Computed values

Q: What does r2SCAN+rVV10 give for the In5Hg2Te2(210) surface (Cmce)?
A: The WF is 3.99 eV.

Q: What does r2SCAN+rVV10 give for 2H-WTe2?
A: The crystal density is 9.46 g/cm³, the decomposition energy (negative if stable) is 30 meV/atom and the cohesive energy is 4.55 eV atom⁻¹.
As measured, WTe2 (Pmn21) has a density of 9.43 g/cm³.

Task: estimate the HSE06+D3 result for PtNa2Se2 (Cmc21).
Answer: computed direct gap E_g^dir 2.47 eV, crystal density 6.38 g/cm³ and decomposition energy (negative if stable) -47 meV/atom

Task: estimate the r2SCAN result for Pd5In3 (Pbam).
Answer: E_form -0.58 eV atom⁻¹

Task: estimate the ensemble Monte Carlo (on r2SCAN's valleys corrected by HSE06) result for Ga2Te5 (I4/m) (remark: with couplings borrowed from higher states).
Answer: electron drift velocity at 20 kV/cm 0.539 10⁷ cm/s

Task: estimate the AMSET without the carriers' screening of phonons (r2SCAN's bands fitted to HSE06's, with spin-orbit coupling) result for Ga2SiTe (I-42d).
Answer: POP share of the total electron scattering rate at 300 K (pure crystal) 85 %, thermoelectric power factor (PF) anisotropy ratio, best/worst axis, with electron doping optimised for the best axis (AMSET, T = 300 K) 1.2, (S²σ)_max along the best-performing axis (n-type, T = 300 K, AMSET) 61.9 μW/(cm K²), AMSET n-type conductivity at 300 K for n = 10¹⁹ cm⁻³ 221 S/cm and AMSET-calculated mobility at 300 K for an electron concentration of 10¹⁹ cm⁻³ 138 cm²/(V s)

Q: What does r2SCAN+rVV10 give for Heusler SnNi2Mg?
A: The crystal density is 7.66 g/cm³, the decomposition energy (negative if stable) is 7 meV/atom, the cohesive energy is 4.02 eV atom⁻¹ and the electronic density of states at the Fermi level N(E_F) is 0.47 per eV per atom.

Q: What does r2SCAN, with independent particles give for WTiB3 (Cmcm)?
A: The thin-film extinction coefficient (k) at λ = 248 nm is 2.18 and the n (film, λ = 248 nm) is 2.39.

Task: estimate the r2SCAN+rVV10 result for Th4Ge3S (R-3m).
Answer: crystal density 9.08 g/cm³, decomposition energy (negative if stable) 25 meV/atom, cohesive energy 6.26 eV atom⁻¹ and electronic density of states at the Fermi level N(E_F) 0.42 per eV per atom

Q: What does PBE0 give for Bi2TiO5 (Cmc21)?
A: The cell volume per atom is 16.0 Å^3/atom.

Task: estimate the r2SCAN result for the MoHfN2(101) surface (Pnma).
Answer: specific surface energy 2.02 J/m²

Task: estimate the Meep, on r2SCAN result for Co7V (Fm-3m).
Answer: WGP extinction ratio at 365 nm 34.6 dB and transmittance of the wire-grid polariser at a wavelength of 365 nm 70 %